Formula; Space group; Theory; Conduction-band effective mass [m_0]
RbSeS4; No. 2; r²SCAN+rVV10; 1.20
Fr2GeB4O9; No. 5; r2SCAN; 0.49